First-principles data

* non-crystalline In-Ga oxide of metal composition In:Ga = 1:5, O atom (bonded to 1 In and 2 Ga; 2.58 Å from the defect) at an O vacancy holding one H (charge +1; as H on metal; the missing O was bonded to 1 In and 2 Ga; nearest metals Ga at 1.8 Å, In at 2.3 Å, Ga at 3.0 Å, Ga at 3.6 Å and Ga at 3.7 Å): HSE06 on r2SCAN geometries (remark: such values missed their lab check; a learned potential made the glass; includes a lasting rearrangement of the glass) quadrupole coupling C_Q of ¹⁷O 2.56 MHz
* amorphous In-Zn oxide (In:Zn = 2:1), O atom (bonded to 4 In; 3.93 Å from the defect) at interstitial H (charge +1; as a hydroxyl; nearest metals Zn at 2.3 Å, Zn at 2.4 Å, In at 2.7 Å, Zn at 2.9 Å and In at 2.9 Å): DFT-r2SCAN (remark: such values missed their lab check; a learned potential made the glass) quadrupole coupling C_Q of ¹⁷O -2.47 MHz, field-gradient asymmetry η 0.74
* amorphous oxide with a metal composition of In:Ga:Zn = 2:3:1, O atom (bonded to 1 In, 1 Ga and 2 Zn at 1.89 to 2.15 Å), defect-free, melt-quenched sample 8: DFT-r2SCAN (remark: such values missed their lab check; a learned potential made the glass) quadrupole coupling C_Q of ¹⁷O -2.57 MHz, field-gradient asymmetry η 0.64
* non-crystalline In-Ga oxide of metal composition In:Ga = 2:1, O atom (bonded to 3 In and 1 Ga; 2.68 Å from the defect) at interstitial H (charge -1; as H on metal; nearest metals In at 1.8 Å, In at 1.8 Å, Ga at 3.0 Å, Ga at 3.1 Å and In at 3.3 Å): DFT-r2SCAN (remark: such values missed their lab check; a learned potential made the glass; usually not the lowest form at this charge) quadrupole coupling C_Q of ¹⁷O -2.40 MHz, field-gradient asymmetry η 0.45
* amorphous oxide with a metal composition of In:Ga:Zn = 4:1:1, O atom (bonded to 1 In, 1 Ga and 2 Zn; 2.76 Å from the defect) at an O vacancy holding one H (charge -1; as H on metal; the missing O was bonded to 2 In, 1 Ga and 1 Zn; nearest metals In at 1.7 Å, Ga at 1.8 Å, Zn at 2.3 Å, In at 2.5 Å and Zn at 3.8 Å): LAK on r2SCAN geometries (remark: such values missed their lab check; a learned potential made the glass; metals trap two of the electrons, and in HSE06 such forms are almost never as stable as charge +1) quadrupole coupling C_Q of ¹⁷O 3.07 MHz
* amorphous In-Ga oxide (In:Ga = 1:1), O atom (bonded to 3 In; 2.99 Å from the defect) at interstitial H (charge +1; as a hydroxyl; nearest metals In at 2.5 Å, Ga at 2.7 Å, In at 2.7 Å, In at 2.8 Å and Ga at 2.9 Å): LAK on r2SCAN geometries (remark: such values missed their lab check; a learned potential made the glass) quadrupole coupling C_Q of ¹⁷O 4.03 MHz
* amorphous Ga-Zn oxide (Ga:Zn = 1:5), O atom (bonded to 4 Zn; 2.62 Å from the defect) at interstitial H (charge +1; as a hydroxyl; nearest metals Zn at 2.4 Å, Zn at 2.4 Å, Zn at 2.5 Å, Zn at 2.6 Å and Zn at 2.8 Å): DFT-r2SCAN (remark: such values missed their lab check; a learned potential made the glass; includes a lasting rearrangement of the glass) quadrupole coupling C_Q of ¹⁷O 2.27 MHz, field-gradient asymmetry η 0.57
* amorphous oxide with a metal composition of In:Ga:Zn = 3:2:1, O atom (bonded to 2 In and 1 Ga at 1.82 to 2.16 Å), defect-free, melt-quenched sample 6: HSE06 on r2SCAN geometries (remark: such values missed their lab check; a learned potential made the glass) quadrupole coupling C_Q of ¹⁷O 4.96 MHz
* non-crystalline Ga-Zn oxide of metal composition Ga:Zn = 1:1, O atom (bonded to 1 Ga and 2 Zn at 1.78 to 1.92 Å), defect-free, melt-quenched sample 4: DFT-r2SCAN (remark: such values missed their lab check; a learned potential made the glass; the sign means little, as η is near 1) quadrupole coupling C_Q of ¹⁷O 3.80 MHz, field-gradient asymmetry η 0.95
* amorphous oxide with a metal composition of In:Ga:Zn = 2:1:3, O atom (bonded to 2 In and 2 Zn; 3.29 Å from the defect) at an O vacancy (charge +2; the missing O was bonded to 2 In and 2 Zn; nearest metals In at 2.4 Å, In at 2.4 Å, Zn at 2.6 Å, Zn at 3.4 Å and Zn at 3.5 Å): LAK on r2SCAN geometries (remark: such values missed their lab check; a learned potential made the glass) quadrupole coupling C_Q of ¹⁷O 3.60 MHz
* amorphous oxide with a metal composition of In:Ga:Zn = 10:1:1, O atom (bonded to 1 In, 1 Ga and 1 Zn; 2.48 Å from the defect) at an O vacancy holding one H (charge -1; as H on metal; the missing O was bonded to 3 In and 1 Ga; nearest metals In at 1.8 Å, Ga at 1.9 Å, In at 2.4 Å, In at 2.8 Å and In at 3.4 Å): LAK on r2SCAN geometries (remark: such values missed their lab check; a learned potential made the glass; it may ionize in a larger cell; metals trap two of the electrons, and in HSE06 such forms are almost never as stable as charge +1) quadrupole coupling C_Q of ¹⁷O 3.75 MHz
* amorphous oxide with a metal composition of In:Ga:Zn = 5:1:6, O atom (bonded to 2 In and 2 Zn; 3.33 Å from the defect) (the higher in coupling of 2 such) at an O vacancy (charge +2; the missing O was bonded to 2 In and 2 Zn; nearest metals In at 2.2 Å, Zn at 2.5 Å, Zn at 2.5 Å, Zn at 2.9 Å and Zn at 3.2 Å): DFT-r2SCAN (remark: such values missed their lab check; a learned potential made the glass; includes a lasting rearrangement of the glass) quadrupole coupling C_Q of ¹⁷O 3.63 MHz, field-gradient asymmetry η 0.53
* amorphous In-Ga-Zn oxide (In:Ga:Zn = 5:1:3), O atom (bonded to 3 In and 1 Zn; to 4 In without the defect; 3.66 Å from the defect) at interstitial H (charge +1; as a hydroxyl; nearest metals Zn at 2.6 Å, In at 2.6 Å, In at 2.7 Å, In at 2.7 Å and In at 2.8 Å): HSE06 on r2SCAN geometries (remark: such values missed their lab check; a learned potential made the glass; the sign means little, as η is near 1) quadrupole coupling C_Q of ¹⁷O 2.83 MHz
* amorphous In-Zn oxide (In:Zn = 1:2), O atom (bonded to 2 In and 2 Zn at 1.93 to 2.25 Å), defect-free, quenched sample 3: HSE06 on r2SCAN geometries (remark: such values missed their lab check; a learned potential made the glass) quadrupole coupling C_Q of ¹⁷O -1.55 MHz
* amorphous In-Ga-Zn oxide (In:Ga:Zn = 1:2:1), O atom (bonded to 2 In, 1 Ga and 1 Zn; 3.92 Å from the defect) at an O vacancy holding two H (charge +2; as one H on metal and a hydroxyl; the missing O was bonded to 2 Ga and 1 Zn; nearest metals Ga at 1.7 Å, Zn at 2.1 Å, Ga at 2.9 Å, Ga at 3.1 Å and Zn at 3.3 Å): HSE06 on r2SCAN geometries (remark: such values missed their lab check; a learned potential made the glass; includes a lasting rearrangement of the glass) quadrupole coupling C_Q of ¹⁷O -2.05 MHz
* amorphous oxide with a metal composition of In:Ga:Zn = 1:3:2, O atom (bonded to 1 Ga and 2 Zn; 3.75 Å from the defect) at interstitial H (charge +1; as a hydroxyl; nearest metals Ga at 2.4 Å, Zn at 2.6 Å, Ga at 2.7 Å, Ga at 2.9 Å and Zn at 3.0 Å): DFT-r2SCAN (remark: such values missed their lab check; a learned potential made the glass) quadrupole coupling C_Q of ¹⁷O 4.24 MHz, field-gradient asymmetry η 0.61
* amorphous In2O3, O atom (bonded to 4 In at 2.12 to 2.35 Å), defect-free, quenched sample 6: DFT-r2SCAN (remark: such values missed their lab check; a learned potential made the glass; the sign means little, as η is near 1) quadrupole coupling C_Q of ¹⁷O -1.50 MHz, field-gradient asymmetry η 0.93
* non-crystalline In-Zn oxide of metal composition In:Zn = 1:5, O atom (bonded to 1 In and 3 Zn; 3.83 Å from the defect) at an O vacancy (charge +2; the missing O was bonded to 2 In and 2 Zn; nearest metals Zn at 2.0 Å, In at 2.4 Å, Zn at 2.6 Å, In at 2.9 Å and Zn at 3.3 Å): LAK on r2SCAN geometries (remark: such values missed their lab check; a learned potential made the glass) quadrupole coupling C_Q of ¹⁷O -2.20 MHz
* amorphous In-Ga oxide (In:Ga = 1:2), O atom (neighbours Ga at 1.84 Å (which has 4 O), Ga at 1.90 Å (4 O), In at 2.11 Å (5 O); 2.45 Å from the defect) at an O vacancy (charge +2; the missing O was bonded to 2 In and 2 Ga; nearest metals Ga at 2.3 Å, In at 2.4 Å, Ga at 2.4 Å, In at 2.4 Å and Ga at 3.3 Å): HSE06 on r2SCAN geometries (remark: such values missed their lab check; a learned potential made the glass) quadrupole coupling C_Q of ¹⁷O 5.38 MHz, field-gradient asymmetry η 0.76
* amorphous Ga₂O₃, O atom (bonded to 3 Ga at 1.86 to 2.02 Å), defect-free, melt-quenched sample 8: DFT-r2SCAN (remark: such values missed their lab check; a learned potential made the glass) quadrupole coupling C_Q of ¹⁷O 4.91 MHz, field-gradient asymmetry η 0.43
* amorphous In-Zn oxide (In:Zn = 1:3), O atom (bonded to 4 Zn; 3.81 Å from the defect) at an O vacancy (charge 0; the missing O was bonded to 2 In and 2 Zn; nearest metals Zn at 1.8 Å, In at 2.2 Å, In at 2.2 Å, Zn at 2.4 Å and Zn at 3.1 Å): LAK on r2SCAN geometries (remark: such values missed their lab check; a learned potential made the glass; it may ionize in a larger cell) quadrupole coupling C_Q of ¹⁷O -1.77 MHz
* non-crystalline Ga-Zn oxide of metal composition Ga:Zn = 2:1, O atom (bonded to 2 Ga and 1 Zn; 3.57 Å from the defect) at interstitial H (charge +1; as a hydroxyl; nearest metals Ga at 2.3 Å, Ga at 2.4 Å, Ga at 2.6 Å, Ga at 3.3 Å and Ga at 3.3 Å): LAK on r2SCAN geometries (remark: such values missed their lab check; a learned potential made the glass) quadrupole coupling C_Q of ¹⁷O 4.77 MHz
* non-crystalline In-Zn oxide of metal composition In:Zn = 1:1, O atom (bonded to 2 In and 2 Zn; 3.14 Å from the defect) at an O vacancy holding two H (charge 0; as two H on metals; the missing O was bonded to 3 In; nearest metals In at 1.9 Å, In at 2.3 Å, In at 2.4 Å, Zn at 3.2 Å and Zn at 3.3 Å): HSE06 on r2SCAN geometries (remark: such values missed their lab check; a learned potential made the glass; includes a lasting rearrangement of the glass) quadrupole coupling C_Q of ¹⁷O 1.63 MHz
* a-InGaZnO₄ model prepared by cooling at 3 K/ps, O atom (bonded to 1 In, 1 Ga and 1 Zn; 2.39 Å from the defect) at an O vacancy with one H 3.4 Å away (charge -1; as H on metal; the missing O was bonded to 2 Ga and 2 Zn; the metals nearest to the vacant site are Zn at 1.3 Å, Zn at 1.6 Å, Ga at 2.3 Å, In at 2.8 Å and Ga at 3.2 Å): HSE06 on r2SCAN geometries (remark: such values missed their lab check; a learned potential made the glass; it may ionize in a larger cell; metals trap two of the electrons, and in HSE06 such forms are almost never as stable as charge +1) quadrupole coupling C_Q of ¹⁷O -4.08 MHz